GGA-PBEsol gives Hf$_{2}$CS (space group R3m) a volume of 14.5 Å³/atom.
HISS+SOC predicts that Hf$_{3}$TaO (space group Pm$\bar{3}$m) (uniaxial strain ∥ [110]: +3%) has a volume of 17.7 Å³/atom.
DFT-LDA predicts that Be$_{3}$As$_{2}$ (beryllium arsenide) (space group P6$_{3}$/mmc) has a volume of 14.7 Å³/atom.
GGA-PBEsol predicts that Ca$_{2}$MnO$_{3}$ (space group Immm) has a volume of 12.4 Å³/atom.